First-principles data

- Sn₂SiGeO₈ (space group Immm): DFT-HSE06 (remark: doubtful: it includes the strain energy of another functional's geometry) energy of mixing ΔE_mix (reference states: SnSiO₄ and SnGeO₄, both in space group Cmmm) 3.299 meV per atom